DFT results

Fe2CoGe [F-43m], Li substituting for Ge, 1 in 8
functional: DFT-PBEsol
largest spin moment on one atom: 2.666 μB

MnHfSb2 [P-3m1], (10-10) surface, 6.9 Å film
functional: PBEsol+DMFT
largest lasting moment of a d shell in the paramagnet: 3.488 μB
largest instantaneous moment of a d shell: 3.640 μB

ordered Sn0.125Ge0.875 [R3, No. 146], As replacing Ge (AsGe) (site 1 of 3), 1 in 28
functional: DFT-HSE06
substitution energy: 0.02 eV

(110)-oriented WSnS3Se surface [Imm2, No. 44], 15.3 Å film
functional: rev-vdW-DF2
remark: doubtful: it includes the strain energy of another functional's geometry
surface energy: 0.38 J/m²

MgNi2Al [Fm-3m], (110) surface, 10.3 Å film
functional: BLYP
density of states within about 0.2 eV of the Fermi level: 0.542 states/eV per atom

ScZr7 [Immm], (010) surface, 9.8 Å film
functional: r²SCAN+SOC
work function: 3.43 eV

Ca2YGa6, (10-10) thin film, about 13 Å thick ({11-20} on the underlying hexagonal axes), with Sc for the outermost Ca
functional: DFT-r2SCAN
density of states within about 0.2 eV of the Fermi level: 0.505 states/eV per atom

Mg2TiIr5B2 [P4/mbm, No. 127], C replacing B (CB), 1 in 8
functional: PET-OMAD-S (machine-learned potential)
substitution energy: 2.39 eV

NaSe [P63/mmc], (11-20) surface, 7.0 Å film
functional: GW (G0W0@r²SCAN)
theoretical smallest direct gap: 3.083 eV

(100)-oriented Pt2PdNi6 surface [P42/mnm, No. 136], 11.5 Å film
functional: DFT-r2SCAN
theoretical band gap: 0.00 eV

TiSe [P-6m2, No. 187]
functional: optB88-vdW
density of states within about 0.4 eV of the Fermi level: 0.426 states/eV per atom

VHfTaC3 [P3m1], neutral V vacancy (site 1 of 2), 48-atom cell
functional: TM
density of states within about 0.4 eV of the Fermi level: 0.324 states/eV per atom

antifluorite Mg2Ge [Fm-3m, No. 225]
functional: LDA (VWN)
remark: doubtful: the gap is so narrow that the bands may be crossed or inverted
theoretical band gap: 0.14 eV
experiment: band gap = 0.55 eV (cubic)

ordered CdSnAs1.5Sb0.5 [P1, No. 1]
functional: DFT-r2SCAN
lattice constant a: 6.243 Å
lattice constant b: 6.278 Å
lattice constant c: 7.525 Å
density: 5.602 g/cm³
mean distance to the nearest neighbour: 2.660 Å
mean distance from Cd to its 4 nearest neighbours: 2.704 Å

(100)-oriented V6Mo surface [C2/m, No. 12], 13.3 Å film
functional: DFT-HSE06
remark: doubtful: it includes the strain energy of another functional's geometry
surface energy: 2.98 J/m²

La2BiS [R-3m], Ba substituting for La, 1 in 14
functional: DFT-r2SCAN
lattice constant a: 4.471 Å
lattice constant c: 21.81 Å
mean distance from the doped site to its 6 nearest neighbours: 3.270 Å
change in volume per atom: 1.679 %